First-principles data

At the r2SCAN+rVV10 level, Ti₂MoTe₂S₄ in P6₃/mmc, no. 194 shows a ΔHf of -1.11 eV atom⁻¹.
According to r2SCAN+rVV10, antifluorite Be₂C has a ΔHf of -0.30 eV atom⁻¹. In experiments on it, the formation enthalpy is -117.2 kJ/mol (298 K).
At the DFT-r2SCAN level, Zr₁₅N₁₆ in Im3̄m, no. 229 shows a ΔHf of -1.91 eV atom⁻¹.
According to DFT-r2SCAN, TiVGe in I4/mmm, no. 139 has a ΔHf of -0.64 eV atom⁻¹.
At the DFT-r2SCAN level, MnCd₅In in P1, no. 1 shows a ΔHf of 0.05 eV atom⁻¹.
At the DFT-r2SCAN level, NbBe2C2 in P-3m1 shows a ΔHf of -0.36 eV atom⁻¹.
At the r2SCAN+rVV10 level, ScSiSe₃ in R3̄, no. 148 shows a ΔHf of -1.21 eV atom⁻¹.
According to DFT-r2SCAN, MgHf₂TiN₄ in P6̄m2, no. 187 has a ΔHf of -1.67 eV atom⁻¹.